Calculated properties

1. AlAg (space group P4/mmm), neutral Ag vacancy (next to 8 Ag and 4 Al), 24-atom cell: DFT (PBE) (remark: doubtful) D(E) averaged from about 0.4 eV below to about 0.4 eV above EF 0.327 states/eV per atom
2. Nb4C4N (space group Cm): DFT (r2SCAN) D(E) averaged from about 0.4 eV below to about 0.4 eV above EF 0.287 states/eV per atom